[r2SCAN+SOC] Al4Zr2C5 (C2/m), S substituting for C (next to 6 Zr), 1 in 15: density of states within about 0.4 eV of the Fermi level = 0.135 states/eV per atom
[rVV10] RuI₃ (P3̄1m, #162), neutral vacancy on the I sublattice (VI), 24 atoms per supercell: density of states within about 0.4 eV of the Fermi level = 1.048 states/eV per atom, spin polarisation near the Fermi level = -20.25 %, net spin moment of the cell = 3.516 μB, largest spin moment on one atom = 0.389 μB
[PBEsol] PtZn7 (Fm-3m), Ga substituting for Pt, 1 in 4: density of states within about 0.4 eV of the Fermi level = 0.297 states/eV per atom
[r2SCAN] V₂PdAgS₄ (P3̄m1, #164), neutral Pd-on-S antisite defect (Pd(S)) (next to 1 Ag and 3 V), 32 atoms per supercell: density of states within about 0.4 eV of the Fermi level = 0.418 states/eV per atom